DFT results

crystal	symmetry	method	EFG tensor eigenvalue Vzz for As [×10²¹ V/m²]	quadrupole asymmetry parameter for arsenic	absolute value of the nuclear quadrupole coupling constant of arsenic [MHz]	highest ν_NQR(As) [MHz]
As1 Cs5 P4 S12	P4₂/m, #84	r²SCAN+rVV10	2.76	0.68	20.7	11.1